DFT results

compound, symmetry, case, functional, remark, "change in formation energy at a hydrostatic volume change of +1.5% (charge +1, Fermi level at the valence band top) [meV]", "change in formation energy at +2% biaxial strain in the (001) plane in the most favourable orientation (charge +1, Fermi level at the valence band top) [meV]"
MgO, Fm-3m, "Li on Mg's site next to Sc on Mg's site, in its lowest form at each charge", DFT-HSE06, the supercell may bias an open shell's anisotropy; not checked against measurements, -69, -113